cubic carbon (C) (space group Fd-3m), Er at a substitutional site, in the q = +1 charge state by r²SCAN (remark: rough, as its electronic state depends on the k-points; its structure depends on the supercell's size) => on-site force constant of Er (softest direction) 21.7 eV/Å², on-site force constant of Er (intermediate direction) 40.0 eV/Å², on-site force constant of Er (stiffest direction) 73.8 eV/Å²